Computed values

At the a fit to the RPA's screening (on r2SCAN's bands) level, rhombohedral SrCaU$_2$O$_8$ (space group R$\bar{3}$m) shows a reciprocal screening length of 1.41 Å⁻¹.

At the r2SCANh level, a neutral O monovacancy (V$_{\mathrm{O}}$) in orthorhombic CaAgAsO$_4$ (space group Cmcm) shows a vacancy-induced change in total magnetic moment of 0.00 μB.

At the DFT (r2SCAN) level, hexagonal Pd$_5$AgSn$_3$ (space group P6$_3$/mcm) shows a V/N of 17.1 Å³/atom.

According to DFT (r2SCAN), orthorhombic Mg$_2$Ag$_3$Ga (space group Cmmm) has an average vacancy-set energy of 0.23 eV.

At the r2SCAN, against HSE06's band edges level, a Sb-for-S substitution (Sb$_{\mathrm{S}}$) in zinc-blende BeS (space group F$\bar{4}$3m) shows a position of the defect's donor level below E$_{CBM}$ of 2.72 eV, an acceptor ionisation energy (E$_A$ − E$_V$) of 2.28 eV and a deepest defect transition level, from the nearer of the VBM and CBM of 1.81 eV.

At the hybrid DFT (HSE06) level, tetragonal Cu$_2$S shows a computed smallest direct gap of 1.90 eV. Measurements on Cu2S (γ (chalcocite), P21/c) find a smallest direct gap of 1.7 eV (film, 300 K, transmission and reflection).

At the DFT (r2SCAN) level, Tm3Sb (space group P42/n) (remark: 4f moments left out; the magnetic order is undecided) shows a net spin moment of 0.17 μ_B/atom.

According to DFT (r2SCAN), orthorhombic ScMg$_2$Al (space group Pmmm) has a shear modulus of 34 GPa and a tensile modulus of 85 GPa.